Computed values

Compound, System, Theory, Remark, Excess stress per surface in the direction of the 5.04 Å cell edge (positive values tensile) [N/m], Excess stress per surface transverse to the 5.04 Å cell edge (positive values tensile) [N/m], Magnitude of the excess shear stress per face along the 5.04 Å cell edge [N/m]
a free-standing (001) film of 6 cation layers cut from polar orthorhombic (Pca21) Hf0.5Zr0.5O2, "polar axis c, Hf and Zr in alternate planes, with 1 × (O replaced by 2 F) on each face per 26 Å² cell, faces named by its polarization as cut", r2SCAN+rVV10, "not checked against measurements; the film left that phase as it relaxed, and what it became depends on the search", -1.66, 2.21, 1.08